DFT results

We ran hybrid DFT (HSE06) on antimony-site phosphorus (3-fold site) in BaSb3 (C2/m) (1-in-24 replacement) and found that its ΔE_sub is 0.3 eV.
When a neutral gallium-site vacancy (4-fold site) in Sr2Zn4Ga3Ge (C222) (30 atoms per supercell, pure elements as reference) is calculated with PET-OMAD-S (machine-learned potential), the energy of formation is 0.8 eV.